Simulation summary

With r²SCAN, we obtain for F$_{6}$KNaTi in Pna2$_{1}$ a ρ of 2.75 g/cm3, a ΔE vs. competing phases of 0 meV per atom and a cohesive energy per atom of 4.82 eV/atom.

With r²SCAN, we obtain for N$_{2}$SeTi$_{2}$ in P6$_{3}$/mmc a mean atomic volume of 12.8 A^3/atom.

Calculations on BaCaSb$_{4}$Sn$_{2}$ in P2$_{1}$/m with r²SCAN yield a ρ of 5.48 g/cm3, a ΔE vs. competing phases of 40 meV per atom, a cohesive energy per atom of 3.19 eV/atom and a total density of states (TDOS) at E$_{F}$ of 0.13 per eV per atom.

With DD-RSH-CAM with r2SCAN's spin-orbit coupling, we obtain for Cd$_{4}$Hg$_{2}$Te$_{7}$Tl$_{2}$ in Cm a calculated band gap E$_{g}$ of 1.12 eV.

Calculations on Ni3IrSb8 in P2/m with r²SCAN yield a total magnetic moment per atom of 0.00 μB/atom.

With r2SCAN+rVV10, we obtain for C$_{3}$F$_{18}$LiP in R3 a total magnetic moment per atom of 0.00 μB/atom.

With r²SCAN, we obtain for Re3OsN in P-6m2 a mean atomic volume of 12.6 A^3/atom.

Calculations on GeP$_{2}$Sr$_{5}$ in Pna2$_{1}$ with r²SCAN yield an enthalpy of formation of -1.00 eV/atom.

With diffusion Monte Carlo on cohesion (with LDA's fixed nodes, against r2SCAN+rVV10), we obtain for MgSb$_{2}$Te$_{4}$ in P$\bar{3}$m1 a change in cohesive energy on going from DFT to diffusion QMC of -0.18 eV/atom.

Calculations on B$_{4}$Sb$_{3}$Zn in P1 with r2SCAN+rVV10 yield a ρ of 5.71 g/cm3, a ΔE vs. competing phases of 140 meV per atom, a cohesive energy per atom of 4.29 eV/atom and a total density of states (TDOS) at E$_{F}$ of 0.28 per eV per atom.

With r²SCAN, we obtain for Mo4Co4Si7 in I4/mmm a total magnetic moment per atom of 0.00 μB/atom.

With r²SCAN, we obtain for AuMgO$_{3}$Y in Cm a ρ of 7.27 g/cm3, a ΔE vs. competing phases of 124 meV per atom and a cohesive energy per atom of 5.50 eV/atom.

Calculations on CCl$_{7}$Tc in Cc with r2SCAN+rVV10 yield a highest magnetic moment on any atom of 1.79 Bohr magnetons, a magnetization of 0.00 T and an E(lowest non-FM order) − E(FM) of -42 meV per magnetic atom.

With G0W0@r2SCAN+U with spin-orbit coupling, we obtain for Cu$_{3}$HgMnO$_{6}$Sb in C2 (start: r²SCAN+U) a splitting between majority- and minority-spin conduction band minima (r²SCAN+U+G0W0, SOC included) of 0.00 eV.

With PBEsol+DMFT at 600 K, paramagnetic, we obtain for CaS$_{3}$V$_{2}$ in R$\bar{3}$c a maximum instantaneous local moment along a single axis (DMFT) of 3.06 Bohr magnetons, a largest long-lived local moment of the paramagnet along a single axis from dynamical mean-field theory of 2.93 Bohr magnetons and an E$_{g}$ (DMFT, paramagnetic) of 1.5 eV.

With BEEF-vdW, we obtain for Mn$_{4}$PdPt$_{3}$ in I4/mmm a highest magnetic moment on any atom of 3.89 Bohr magnetons, a magnetization of 0.00 T, a Fermi-level spin polarization magnitude of 0.00 % and an E(lowest non-FM order) − E(FM) of -224 meV per magnetic atom.